First-principles data

r2SCAN meta-GGA run on VFeRh14 in P4/mmm finished: occupation n_3d per V atom = 3.7, occupied V 3d band center relative to the Fermi level = -2.36 eV, occupation n_3d per Fe atom = 6.4, occupied Fe 3d band center relative to the Fermi level = -3.65 eV, occupation n_4d per Rh atom = 8.2, occupied Rh 4d band center relative to the Fermi level = -3.08 eV